Task: estimate the r2SCAN on r2SCAN+rVV10 geometries result for an O atom (in C4H13N2OTi; bonded to H and Ti; donating an H bond to O) of the adsorbed product of the step O-Ti(NMe2)3* + H2O → O-Ti(NMe2)2(OH)* + HNMe2 (earlier: Ti(NMe2)4 binds at O-H and loses NMe2 as HNMe2) on amorphous Ta2O5 with 4.7 OH per nm² (coverage 0.79 per nm²) (remark: one small patch, and a learned potential made the glass; the surface is metastable, as it has a lower form; the product may have lower forms).
Answer: Bader charge of O (ground state) -1.23 e, Bader charge of O (with the core hole, counting its charge) -0.78 e and adsorbate's gain of Bader electrons with the core hole (which overstates the charge transfer) 0.25

Q: What does harmonic transition-state theory on optB88-vdW//rev-vdW-DF2 give for the reaction CH3C(CH3)NCCH3* → CH3C(CH3)N* + CH3C* on Al-terminated Ni2Al3(10-11) (remark: the same calculation in rev-vdW-DF2 missed its lab check on barriers)?
A: The log10 of the forward rate constant in s⁻¹ (200 °C) is 4.3, the log10 of the forward rate constant in s⁻¹ (300 °C) is 6.1, the log10 of the forward rate constant in s⁻¹ (400 °C) is 7.3 and the log10 of the backward rate constant in s⁻¹ (300 °C, per site at unit coverages) is -8.5.

Task: estimate the HSE result for V_O + N near the interface of a-HfO<sub>2</sub> on a-SiO<sub>2</sub> (distance from interface 1 into the amorphous HfO<sub>2</sub>: 2.0 Å) (remark: one site in one model).
Answer: net spin moment (charge state +1) 0.00 μB, length of the N atom's shortest bond, to O (charge state +1) 1.481 Å and intrinsic atomic orbital (IAO) charge of the N atom (charge state +1) -0.62 e

Q: What does r2SCAN ΔSCF on r2SCAN+rVV10 geometries give for a W atom (in C5O5W; bonded to 5 C, and to O of the surface) of the adsorbed product of the step W(CO)6 → W(CO)5* + CO on hydroxylated (0001) surface of α-Al<sub>2</sub>O<sub>3</sub> with a bridging OH density of 15.3 nm⁻² (0.73 nm⁻² coverage) (remark: its lab check passed, but had no case like this; its calibration, in a metal, may not carry over; the product may have lower forms; less sure for a transition metal in a compound)?
A: The core-level W 4f7/2 binding energy (from the vacuum level of the adsorbate-free surface, calibrated to one measured line) is 36.11 eV.

Task: estimate the GGA-PBEsol result for layered hexagonal AlN alloyed with Be and Ti (16.7% and 16.7% of the cation sublattice, respectively), flat layers imposed (fully relaxed, single Al<sub>32</sub>Be<sub>8</sub>Ti<sub>8</sub>N<sub>48</sub> SQS) (remark: not checked against measurements).
Answer: energy relative to the wurtzite phase 104.4 meV per formula unit

Task: estimate the r²SCAN result for a Ga atom (bonded to 4 O; 3.97 Å from the defect) at interstitial H (charge -1; as H on metal; nearest metals Zn at 1.6 Å, Zn at 1.8 Å, In at 2.6 Å, Ga at 3.1 Å and Ga at 3.4 Å) in amorphous indium gallium zinc oxide with an atomic ratio of In:Ga:Zn = 2:3:1 (remark: such values missed their lab check; a learned potential made the glass; usually not the lowest form at this charge; includes a lasting rearrangement of the glass).
Answer: quadrupole coupling C_Q of ⁷¹Ga 13.8 MHz and field-gradient asymmetry η 0.83

Task: estimate the r2SCAN-D4//ωB97X-D3(BJ) result for dissociative electron attachment to gas-phase Co(CF<sub>3</sub>)(CO)<sub>3</sub> forming CF<sub>3</sub>⁻ and Co(CO)<sub>3</sub> (remark: not checked against measurements; the double hybrid and the other functionals disagree; a ground state's spin is unsure).
Answer: thermochemical threshold energy at 0 K 0.48 eV

Task: estimate the PBEsol on r2SCAN geometries result for a substitutional antimony impurity at the molybdenum site (Sb<sub>Mo</sub>) in Mo<sub>2</sub>C (Pbcn) (Δμ<sub>i</sub> ≤ 0 and vacancy E<sub>f</sub> ≥ 0 as the only bounds on the rich limits, no limits from other compounds) (remark: not checked against measurements).
Answer: solution energy (Mo-rich, Sb from bulk Sb) 3.92 eV and solution energy (C-rich, Sb from bulk Sb) 3.62 eV